First-principles data

r2SCAN+SOC predicts that CsBiHgTe3 in Cmcm, No. 63 has a valence-band spin-splitting energy of 0.00 meV, a spin-splitting coefficient α_VB of 0.00 eV Å, a spin splitting of the conduction band of 0.00 meV and a CB spin-splitting coefficient α of 0.00 eV Å.
r2SCAN+rVV10 gives TbYNBr3 in C2/m, No. 12 a m_e* of 1.40 mₑ.
r²SCAN gives CaCoRuSi2 in I-4m2, No. 119 a Co quadrupolar coupling constant C_Q (absolute value) of 3.13 MHz, a maximum cobalt nuclear quadrupole resonance (NQR) frequency of 0.670 MHz, a zz component of the Ru electric-field-gradient tensor in its principal axis system of 3.90 ×10²¹ V/m², an asymmetry parameter of the electric field gradient at Ru of 0.00, a Ru quadrupolar coupling constant C_Q (absolute value) of 43.3 MHz and a maximum ruthenium nuclear quadrupole resonance (NQR) frequency of 13.0 MHz.
r²SCAN predicts that Sr3O2(SO4) in Cmc21 has a ⟨V_Bader⟩(Sr) of 19.2 Å3, a ⟨V_Bader⟩(S) of 3.7 Å3 and a ⟨V_Bader⟩(O) of 18.1 Å3.
r²SCAN predicts that Ti4Mo5 in C2/m has an electron occupation of the 3d subshell per titanium atom of 2.8, an E_F-referenced center of mass of the occupied Ti 3d partial DOS of -1.47 eV, an electron occupation of the 4d subshell per molybdenum atom of 5.4 and an E_F-referenced center of mass of the occupied Mo 4d partial DOS of -2.01 eV.
HSE predicts that Ag4SF2 in P2_1/m, No. 11 has a calculated minimum direct band gap of 1.00 eV, a calculated band gap including spin-orbit coupling of 0.70 eV and a calculated lowest direct bandgap including spin-orbit interaction of 0.97 eV.
r²SCAN predicts that GdRh4B4 in P42/nmc has a C11 of 436 GPa, a C12 of 142 GPa, a C13 of 151 GPa, a C33 of 414 GPa, a C44 of 74.2 GPa and a C66 of 100 GPa.
r²SCAN gives Ca3HfZr2N6 in C2/m, No. 12 a band gap pressure coefficient of -8.8 meV/GPa, a calculated dE_g/d ln V of 1.56 eV, a calculated direct band gap deformation potential ∂E_g,dir/∂ln V of 1.24 eV and a hydrostatic bulk modulus of 177 GPa.
r2SCAN+rVV10 predicts that K2Cu2ThTe4 in C2/m, No. 12 has a ⟨V_Bader⟩(K) of 22.4 Å3, a ⟨V_Bader⟩(Cu) of 16.3 Å3, a ⟨V_Bader⟩(Th) of 23.2 Å3 and a ⟨V_Bader⟩(Te) of 43.4 Å3.
r2SCAN+rVV10 gives SrPb2Sb2 in R-3m, No. 166 a zz component of the Sb electric-field-gradient tensor in its principal axis system of -8.13 ×10²¹ V/m², an asymmetry parameter of the electric field gradient at Sb of 0.00, a Sb quadrupolar coupling constant C_Q (absolute value) of 107 MHz and a maximum antimony nuclear quadrupole resonance (NQR) frequency of 32.0 MHz.
r²SCAN gives HfNiRhGa in F-43m, No. 216 an electron occupation of the 5d subshell per hafnium atom of 3.0, an E_F-referenced center of mass of the occupied Hf 5d partial DOS of -3.24 eV, an electron occupation of the 3d subshell per nickel atom of 8.8, an E_F-referenced center of mass of the occupied Ni 3d partial DOS of -2.33 eV, an electron occupation of the 4d subshell per rhodium atom of 8.3 and an E_F-referenced center of mass of the occupied Rh 4d partial DOS of -3.19 eV.
r²SCAN gives La2Ir4InAs3 in P-4m2 a C11 of 207 GPa, a C12 of 120 GPa, a C13 of 134 GPa, a C33 of 191 GPa, a C44 of 57.2 GPa and a C66 of 82.5 GPa.